Computed values

Formula & Space group & Case & Functional & Remark & Result \\
\hline
AuAg$_{12}$Sn$_3$ & No. 38 & neutral Sn antisite on the Ag site (site 6 of 7), 32-atom cell, from the pure elements & DFT-HSE06 & doubtful: it includes the strain energy of another functional's geometry & energy of formation 0.15 eV \\
Cd$_6$SO$_5$ & No. 146 & - & DFT-HSE06 & - & calculated density 6.145 g/cm³; average nearest-neighbor distance ⟨d$_{NN}$⟩ 2.233 angstrom; unit-cell parameter a 6.462 angstrom; c lattice constant 17.63 angstrom; average nearest-neighbor distance around O (CN = 4) 2.221 angstrom; average nearest-neighbor distance around S (CN = 4) 2.501 angstrom \\
Zr$_3$RhNi$_2$Ga$_3$(10$\bar{1}$0) slab & No. 189 & 17.9 Å film & r²SCAN+rVV10 & - & WF 4.07 eV \\
WMo$_2$AlN$_4$ & No. 156 & - & MACE-MPA-0 (machine-learned potential) & without LO-TO splitting & highest phonon wavenumber at q = 0 (without LO–TO splitting) 656 cm^-1 \\
BaCaAsF & - & (101) film, about 8 Å thick (on the ordered crystal's own axes), with Zn for the outermost Ca & DFT-PBEsol & - & average nearest-neighbor distance ⟨d$_{NN}$⟩ 2.596 angstrom; z$_{max}$ − z$_{min}$ of the atomic positions 7.369 angstrom; substituent–host NN distance in the slab 2.534 angstrom \\
PtIn$_4$(101) slab & No. 125 & 4.3 Å film & PET-OMat-S (machine-learned potential) & - & surface energy σ 0.51 J/m² \\
CaPt$_2$Ga$_2$ & No. 129 & neutral Pt antisite on the Ca site, 30-atom cell & DFT (LDA) & - & N(E) within ~0.4 eV of E$_F$ 0.405 states/eV per atom \\
Pt2AuZn6 & C2/m & (010) surface, 5.7 Å film & PET-MAD-S 1.6 (machine-learned potential) & - & surface energy σ 1.32 J/m² \\
Zr$_2$AgAl(100) slab & No. 139 & 6.4 Å film & mBEEF & doubtful: it includes the strain energy of another functional's geometry & surface energy σ 1.53 J/m² \\
YSbS3 & P21/m & (010) surface, 10.1 Å film & DFT-HSE06 & - & surface energy σ 0.39 J/m² \\
MgSc$_2$SnN$_4$ & No. 25 & neutral Sn vacancy, 32-atom cell & DFT-HSE06 & doubtful: the run may have ended in a false, metastable or unconverged electronic or spin state & computed width of the largest electronic gap close to E$_F$ 1.170 eV; net μ$_{spin}$ per cell 4 μ_B; maximum site-projected spin moment 1.137 μ_B \\
V$_6$WGe & No. 200 & neutral Ge vacancy, 32-atom cell, from the pure elements & DFT-r2SCAN & - & energy of formation 5.04 eV \\
WMo(010) slab & No. 67 & 4.5 Å film & optB88-vdW & doubtful: it includes the strain energy of another functional's geometry & surface energy σ 3.13 J/m² \\
Hf$_4$CN(110) slab & No. 109 & 8.0 Å film & optB88-vdW & doubtful: it includes the strain energy of another functional's geometry & surface energy σ 2.66 J/m² \\
GaGe$_2$Sb(110) slab & No. 122 & 6.3 Å film & DFT-r2SCAN & doubtful & WF 4.74 eV \\
KNaSr2Br6 & R3 & - & PET-OMAD-S (machine-learned potential) & - & volume per atom 35.5 Å³/atom \\
D022 niobium trialuminide & - & Pt-on-Nb substitution, 1 in 9 & SCAN & doubtful: it includes the strain energy of another functional's geometry & substitution energy 0.12 eV \\
Al4CO4 & Cmc21 & (010) surface, 8.6 Å film & optB88-vdW & - & ionization potential (IP) 5.69 eV \\
ScHfPtPd & F-43m & neutral Hf vacancy, 32-atom cell & DFT-r2SCAN & - & average nearest-neighbor outward relaxation at the defect site 0.282 angstrom; max. displacement of host atoms 0.286 angstrom \\
Hf$_2$Sn & No. 140 & Ge-on-Sn substitution, 1 in 8 & DFT-PBEsol & - & N(E) within ~0.4 eV of E$_F$ 0.454 states/eV per atom \\
Ag$_4$SnSb & No. 123 & - & DFT-PBEsol & - & enthalpy of formation 0.04 eV/atom \\
Sc$_5$MoN$_6$(010) slab & No. 12 & 9.3 Å film & r²SCAN+SOC & - & N(E) within ~0.2 eV of E$_F$ 0.505 states/eV per atom \\
CsRbK2Na4Se4 & I4mm & - & DFT-HSE06 & - & hole effective mass (harmonic mean over directions) 1.226 m0; mixing enthalpy with respect to P4mm RbKNa$_2$Se$_2$ and P4mm CsKNa$_2$Se$_2$ 1.026 meV/atom \\
La$_3$InO$_3$ & No. 12 & neutral O self-interstitial, 28-atom cell, from the pure elements & DFT-HSE06 & doubtful: it includes the strain energy of another functional's geometry & energy of formation -4.03 eV \\